DFT results

crystal  symmetry  system  method  remark  surface formation energy [J/m²]
NbMo2O6  P42/mnm  (110) surface  DFT (r2SCAN)  -  1.1
Ca6HfO8  Fm-3m  (210) surface  DFT (r2SCAN)  -  1.3
(121)-oriented orthorhombic CaHfO3 surface  Pnma, #62  -  DFT (r2SCAN)  -  1.5
(110)-oriented CuCd2GaTe4 surface  I-42m, #121  -  r2SCAN+rVV10  -  0.4
(11-20)-oriented CsBO2 surface  R-3c, #167  -  DFT (r2SCAN)  -  0.3
(001)-oriented Ba2CaB2N4 surface  Cmmm, #65  -  r2SCAN+rVV10  -  0.8
(210)-oriented orthorhombic ZnSiN2 surface  Pna21, #33  -  DFT (r2SCAN)  may be polar  2.3
(11-20)-oriented LiAl2TaO6 surface  R3, #146  -  DFT (r2SCAN)  -  1.6